First-principles data

PET-MAD-S 1.6 (machine-learned potential) run on zincblende mercury(II) sulfide (remark: doubtful: it includes the strain energy of another functional's geometry) finished: total-energy difference E − E_P3221 = 37.60 meV atom⁻¹